the aqueous cleavage of the B-N bond of B(OH)2-NHBH2 (a cluster model of boron nitride) by water (3 additional explicit water molecules, pure water, associative mechanism) was studied in r2SCAN-D4/SMD//B3LYP-D4 (remark: this method missed its lab check), where its ΔG_RC relative to isolated reactants (T = 25 °C) equals 13.5 kJ mol⁻¹, its ΔG‡(TS1) vs. separated reactants (B–O formation, 25 °C) equals 47.3 kJ mol⁻¹, its Gibbs free energy of the intermediate (adduct) relative to the separated reactants at 25 °C equals 38.4 kJ mol⁻¹, its ΔG(TS2, B–N cleavage + 4 H transfers) vs. separated reactants at 25 °C equals 92.3 kJ mol⁻¹ and its free energy of the product complex with respect to the isolated reactants at 25 °C equals -20.7 kJ mol⁻¹.
Within r2SCAN-D4/SMD//B3LYP-D4, the aqueous cleavage of the Si-Cl bond of Si(OSiH3)3-Cl (a cluster model of SiO2 with leftover Cl) by acid hydrolysis with H3O⁺ (associative attack at 1 molar etchant, with 3 more water molecules included explicitly) (remark: this method missed its lab check; probably too high, as the hydronium must stay beside the bond) is found to have a ΔG_RC relative to isolated reactants (T = 25 °C) of 40.5 kJ mol⁻¹, a ΔG‡(TS1) vs. separated reactants (Si–O formation, 25 °C) of 79.0 kJ mol⁻¹, a Gibbs free energy of the intermediate (adduct) relative to the separated reactants at 25 °C of 75.5 kJ mol⁻¹, a Gibbs free energy ΔG at 25 °C of the second transition state, in which the Si–Cl bond breaks and H is transferred, referenced to infinitely separated reactants of 76.5 kJ mol⁻¹ and a free energy of the product complex with respect to the isolated reactants at 25 °C of 37.0 kJ mol⁻¹.
the aqueous-phase peracetic acid oxidation of the Si-Sn bond in a Si(OH)3-SnH3 cluster representing SiGeSn (multistep oxidation in 1 M etchant with 3 extra explicit solvent waters) was studied in PBE0-D3(BJ)/SMD//B3LYP-D4 (remark: this method missed its lab check), where its ΔG_RC relative to isolated reactants (T = 25 °C) equals 8.6 kJ mol⁻¹, its ΔG‡(TS1) vs. separated reactants (Si–O formation, 25 °C) equals 67.0 kJ mol⁻¹, its Gibbs free energy of the first intermediate (adduct) relative to the separated reactants at 25 °C equals 55.8 kJ mol⁻¹, its Gibbs free energy ΔG at 25 °C of the second transition state, in which the Si–Sn bond breaks and H is transferred, referenced to infinitely separated reactants equals 55.3 kJ mol⁻¹, its ΔG(separated reactants → Int2) at 25 °C, with the bond cleaved and a new substituent on the central atom equals 24.1 kJ mol⁻¹ and its Gibbs energy of the third transition state relative to the separated reactants (Sn-O forms and O-O breaks, 25 °C) equals 42.4 kJ/mol.
Within LC-ωPBE-D3(BJ)/SMD//B3LYP-D4, the wet chemical oxidation of the Si-Si bond of Si(SiH3)2(OH)-SiH3 (Si cluster model) with aqueous H2O2 (1 further explicit water, etchant at 1 mol/L, multistep oxidation) (remark: this method missed its lab check) is found to have a ΔG_RC relative to isolated reactants (T = 25 °C) of 30.3 kJ mol⁻¹, a free energy of activation from the separated reactants to the first transition state at 25 °C (Si–O bond formation with 2 hydrogen transfers) of 126.5 kJ mol⁻¹, a Gibbs free energy of the intermediate (adduct) relative to the separated reactants at 25 °C of 113.0 kJ mol⁻¹, a free energy of the second transition state (formation of the Si-O bond, cleavage of the Si-Si and O-O bonds and 2 hydrogen transfers) with respect to the isolated reactants at 25 °C of 142.6 kJ mol⁻¹ and a free energy of the product complex with respect to the isolated reactants at 25 °C of -487.8 kJ mol⁻¹.
the cleavage of the Si–H bond in SiH2(SiH3)-H (Si cluster model) by aqueous HF2⁻ (associative attack at 1 molar etchant, with 3 more water molecules included explicitly) was studied in r2SCAN-D4/SMD//B3LYP-D4 (remark: this method missed its lab check), where its ΔG_RC relative to isolated reactants (T = 25 °C) equals 28.7 kJ mol⁻¹, its free energy of activation from the separated reactants to the first transition state at 25 °C (Si–F bond formation with 2 hydrogen transfers) equals 62.1 kJ mol⁻¹, its Gibbs free energy of the intermediate (adduct) relative to the separated reactants at 25 °C equals 58.5 kJ mol⁻¹, its G(TS2) − G(separated reactants) for the Si–H bond-breaking and H-transfer step at 25 °C equals 62.3 kJ mol⁻¹ and its free energy of the product complex with respect to the isolated reactants at 25 °C equals -50.8 kJ mol⁻¹.
Within PBE0-D3(BJ)/SMD//B3LYP-D4, the aqueous cleavage of the Ge-N bond of Ge(OH)3-NHGe(OH)3 (a cluster model of the oxidised surface of a nitride of Ge) by F⁻ (3 further explicit waters, etchant at 1 mol/L, associative path) (remark: this method missed its lab check) is found to have a ΔG_RC relative to isolated reactants (T = 25 °C) of 5.1 kJ mol⁻¹, a ΔG‡(TS1) vs. separated reactants (Ge–F formation, 25 °C) of 19.5 kJ mol⁻¹, a Gibbs free energy of the first intermediate (adduct) relative to the separated reactants at 25 °C of 4.0 kJ mol⁻¹, a Gibbs free energy of the second transition state (H transfer) relative to the separated reactants at 25 °C of 45.0 kJ mol⁻¹, a ΔG(separated reactants → adduct Int2) at 25 °C of 14.6 kJ mol⁻¹ and a G(INT3, adduct) − G(separated reactants) at 25 °C of 24.1 kJ mol⁻¹.
the aqueous cleavage of the Ge-O bond of Ge(OH)3-OSiH3 (a cluster model of SiGe's oxide) by HO2⁻ (keeping its O-O bond) (associative attack at 1 molar etchant, with 3 more water molecules included explicitly) was studied in PBE0-D3(BJ)/SMD//B3LYP-D4 (remark: this method missed its lab check), where its ΔG_RC relative to isolated reactants (T = 25 °C) equals -11.2 kJ mol⁻¹, its ΔG‡(TS1) vs. separated reactants (Ge–O formation, 25 °C) equals 14.0 kJ mol⁻¹, its Gibbs free energy of the intermediate (adduct) relative to the separated reactants at 25 °C equals -17.7 kJ mol⁻¹, its Gibbs free energy of TS2 (Ge–O bond cleavage) relative to the separated reactants at 25 °C equals 22.0 kJ mol⁻¹ and its free energy of the product complex with respect to the isolated reactants at 25 °C equals -7.2 kJ mol⁻¹.
the aqueous cleavage of the Ge-Ge bond of GeH2(GeH3)-GeH3 (a cluster model of germanium) by F⁻ with NH4⁺ (3 extra explicit H2O, [preassociated etchant] = 1 M, direct route, no adduct) was studied in ωB97M-V/C-PCM//B3LYP-D4 (remark: this method missed its lab check), where its ΔG_RC relative to isolated reactants (T = 25 °C) equals 44.5 kJ mol⁻¹, its Gibbs energy of the first intermediate relative to the separated reactants (with the bond broken and a new group on the center, 25 °C) equals 137.1 kJ/mol, its ΔG(separated reactants → Int2) at 25 °C, with the bond cleaved and a new substituent on the central atom equals 141.3 kJ mol⁻¹, its ΔG‡ for H transfer via TS3 measured from the separated reactants at 25 °C equals 150.8 kJ mol⁻¹ and its free energy of the product complex with respect to the isolated reactants at 25 °C equals 69.5 kJ mol⁻¹.